{"formula": "HfAl2O5 in the amorphous state", "case": "reaction Al-O + HCl → Al-Cl + H-O of one molecule with one Al-O bond, a single typical 1.85 Å bond between the attacked Al (bound to 4 O) and the leaving O (bound to 3 Al, angles to the bond 119° and 121°)", "xc": "r2SCAN+rVV10", "remark": "this method missed its lab check on reaction energies; a learned potential made the glass; other bonds change too; the search is unsure in glasses with a metal; the molecule falls apart with no barrier; includes a lasting rearrangement of the glass", "energy of the product minus that of the free molecule plus the empty glass [eV]": 1.72}
{"formula": "H-covered Ge(100)-(2×1) at 1 ML (one H per dimer atom)", "case": "reaction Ge-H* + Si2Cl6 → Ge-Si(SiCl3)Cl2* + HCl (ligand exchange on a hydrogen-ended surface; SiCl3 = trichlorosilyl), periodic surface cell, 1.28 nm²", "xc": "transition-state theory on r2SCAN+rVV10", "remark": "not checked against measurements", "log10(k/s⁻¹) from the adsorbed state at 300 °C": -0.9, "log10(k/s⁻¹) from the adsorbed state at 400 °C": 1.2}